| crystal | space group | theory | result | observed |
|---|---|---|---|---|
| orthorhombic Al2AgKS4 | Pbca | r2SCAN+rVV10 | energy of formation -1.18 eV/atom | - |
| orthorhombic AlAuCa | Pnma | r2SCAN meta-GGA | width of the hyperbolic range of photon energy 0.00 eV; chroma C* 5; lightness L* 77; redness a* 3; yellowness b* -4; least plasma energy over polarisations 3.47 eV | - |
| tetragonal Sc6NiN4 | I4/mmm | r2SCAN meta-GGA | shear modulus 106 GPa; Young's modulus 261 GPa | - |
| monoclinic thulium oxide | C2/m | r2SCAN meta-GGA | density 9.90 g/cm³; energy above competing phases 39 meV/atom | Tm2O3 (cubic, Ia-3): density = 8.77 g/cm³ |